Ti monomer on bare RuAl(110)
functional: RPBE
remark: the same calculation in r2SCAN+rVV10 missed its lab check on barriers
adatom migration barrier for hopping in the most favourable direction: 1.135 eV
second-lowest directional hopping barrier for surface diffusion: 1.161 eV

hydroxylated rutile SnO2(110), 4.7 OH_t and 4.7 OH_b per nm², C atom (in C2F3O2; bonded to 3 F and C) of the adsorbed product of the step OH* + CF3COOH → O2CCF3* + H2O, adsorption density 0.78 nm⁻²
functional: r²SCAN ΔSCF on r²SCAN+rVV10 geometries
remark: its lab check passed, but had no case like this; the product may have lower forms
BE(C 1s) relative to E_vac of the surface prior to adsorption (single-line experimental calibration): 297.25 eV